scalar-relativistic PBE0 predicts that an isolated pair of neutral N and Rh atoms (lowest electronic state found, relative to the separate atoms) (remark: not checked against measurements) has an interaction energy (1 Å apart) of 28.92 eV, an interaction energy (1.1 Å apart) of 14.01 eV, an interaction energy (1.2 Å apart) of 5.517 eV, an interaction energy (1.3 Å apart) of 0.805 eV, an interaction energy (1.4 Å apart) of -1.706 eV and an interaction energy (1.5 Å apart) of -2.963 eV. scalar-relativistic MP2 gives a two-atom system of uncharged Ne and Na in free space (pair energy minus the sum of the isolated-atom energies, lowest state found) (remark: not checked against measurements) an interaction energy (2.4 Å apart) of 0.174 eV, an interaction energy (2.6 Å apart) of 0.126 eV and an interaction energy (2.8 Å apart) of 0.092 eV.